First-principles data

Compound & Symmetry & Case & Functional & Remark & Result \\
\hline
CuAu-ordered InGaSb$_2$ & - & neutral Ga vacancy, 32-atom cell & r²SCAN+D4 & doubtful: the moment doesn't fit the electron count, so bands are partly filled on this k-mesh & theoretical gap between the highest occupied and lowest unoccupied levels 0.000 eV \\
Ga$_3$PAs$_2$ & #156 & neutral antisite P on the Ga sublattice (site 3 of 6), 36-atom cell & DFT (LDA) & - & theoretical gap between the highest occupied and lowest unoccupied levels 0.000 eV \\
Mg3Zn3TeSe5 & P31m & Sb substituting for Se (next to 1 Mg and 3 Zn), 20% Sb & DFT-HSE06 & - & theoretical gap between the highest occupied and lowest unoccupied levels 0.000 eV \\
GeSi$_3$ & #12 & neutral Si interstitial, 32-atom cell & DFT (LDA) & - & theoretical gap between the highest occupied and lowest unoccupied levels 0.000 eV \\
MgZnO$_2$ & #156 & substitutional N on the O site (next to 3 Mg and 1 Zn), 1 in 18 & DFT-HSE06 & - & theoretical gap between the highest occupied and lowest unoccupied levels 2.075 eV; total spin magnetic moment of the cell 1 μ_B; maximum site-projected spin moment 0.550 μ_B \\
Pb$_3$ZrTi$_2$O$_9$ & #99 & neutral O vacancy (site 1 of 6), 30-atom cell & r²SCAN0 & - & theoretical gap between the highest occupied and lowest unoccupied levels 2.531 eV \\
In$_3$GaN$_4$ & #215 & neutral In vacancy, 32-atom cell & DFT-PBEsol & - & theoretical gap between the highest occupied and lowest unoccupied levels 0.124 eV \\
ZrTiS$_4$ & #164 & neutral H interstitial defect, 24-atom cell & PBE+D3(BJ) & - & theoretical gap between the highest occupied and lowest unoccupied levels 0.000 eV \\